Calculated properties

r2SCAN with spin–orbit coupling gives Pb3SnZr5 [P63/mcm, no. 193] (geometry optimized at the r²SCAN level) a ρ₀λ product along a (constant mean free path approximation) of 34.3 ×10⁻¹⁶ Ω m², a c-axis ρ₀λ figure of merit in the constant-mean-free-path approximation of 16.5 ×10⁻¹⁶ Ω m² and a ratio λ/⟨σ⟩ of mean free path to direction-averaged conductivity (constant λ) of 25.2 ×10⁻¹⁶ Ω m².

LAK predicts that Ca3Au4 [R-3] (r2SCAN structure) has a ρ₀λ product along a (constant mean free path approximation) of 23.9 ×10⁻¹⁶ Ω m², a c-axis ρ₀λ figure of merit in the constant-mean-free-path approximation of 20.4 ×10⁻¹⁶ Ω m² and a ratio λ/⟨σ⟩ of mean free path to direction-averaged conductivity (constant λ) of 22.6 ×10⁻¹⁶ Ω m².

HSE06 gives shandite-type Pb2Pd3Se2 (geometry optimized at the r²SCAN level) a ρ₀λ product along a (constant mean free path approximation) of 45.2 ×10⁻¹⁶ Ω m², a c-axis ρ₀λ figure of merit in the constant-mean-free-path approximation of 51.4 ×10⁻¹⁶ Ω m² and a ratio λ/⟨σ⟩ of mean free path to direction-averaged conductivity (constant λ) of 47.1 ×10⁻¹⁶ Ω m².

PBEsol gives Au7Rb3 [Cmmm, no. 65] (DFT-r2SCAN optimised structure, a0 < c0 < b0) a ρ₀λ product along a (constant mean free path approximation) of 61.8 ×10⁻¹⁶ Ω m², a resistivity–mean free path product for transport along b, constant-λ approximation of 49.6 ×10⁻¹⁶ Ω m², a c-axis ρ₀λ figure of merit in the constant-mean-free-path approximation of 18.6 ×10⁻¹⁶ Ω m² and a ratio λ/⟨σ⟩ of mean free path to direction-averaged conductivity (constant λ) of 33.3 ×10⁻¹⁶ Ω m².